Calculated properties

Formula  Space group  Theory  Intraband plasma frequency [eV]  √⟨v_F²⟩ [×10⁵ m/s]  ρλ [×10⁻¹⁶ Ω m²]  Smallest intraband plasma frequency [eV]  Maximum Drude plasma frequency [eV]  ρ × λ (best axis) [×10⁻¹⁶ Ω m²]
Ca2Ag3Al  P63/mmc  r²SCAN  3.63  5.07  22.1  3.23  4.33  16.4
Sc2Ni6Al  P-3m1  r²SCAN  3.68  3.57  13.8  2.97  4.79  9.19